Computed values

crystal	space group	system	functional	remark	result
BaSrAgSb	No. 216	neutral V_Ba, 32-atom cell, from the pure elements	SevenNet-0 (machine-learned potential)	-	formation energy 2.14 eV
Zr₂InAl	No. 119	Cd_In, 20% Cd	hybrid DFT (HSE06)	-	DOS within ~0.4 eV of EF 0.492 states/eV per atom
LaRuPdSi₂	No. 119	Ba_La, 1 in 9	DFT (PBEsol)	-	substitutional energy 1.61 eV
Mn₆BSiGe	No. 174	-	DFT (PBEsol)	-	theoretical band gap Eg 0.00 eV
Ti₂NbMn₃	No. 123	vanadium on the titanium site, 1 in 8	DFT (PBEsol)	-	substitutional energy 0.01 eV
Mo₂RhNi(110) surface	No. 47	8.8 Å film	DFT (r2SCAN)	-	WF 4.90 eV
HfPt₄S₂Se₈	-	Sb_Se (site 6 of 8) in a sheet, 1 in 16	hybrid DFT (HSE06)	doubtful: the cells may differ in a second way, such as a distortion that only some of them made, so their differences needn't come from the stated change	substitutional energy 0.78 eV
Cd₂ZnSeTe₂	No. 156	S_Te (site 3 of 4), 1 in 16	r²SCAN+D3(BJ)-ATM	-	substitutional energy -0.68 eV
Zr₂RhNiCu₂In₂	No. 115	neutral V_Ni, 32-atom cell, from the pure elements	DFT (r2SCAN)	-	formation energy 1.09 eV
CaPdAuGa2	P4/nmm	(100) surface, 4.2 Å film	hybrid DFT (HSE06)	-	theoretical band gap Eg 0.00 eV
TiNbNi₂Zn₂	-	film with its surfaces parallel to the (101̄0) planes, about 15 Å thick	hybrid DFT (HSE06)	-	WF 4.75 eV
MgHg₄SeTe₄(100) surface	No. 44	4.6 Å film	AM05	-	EA 3.50 eV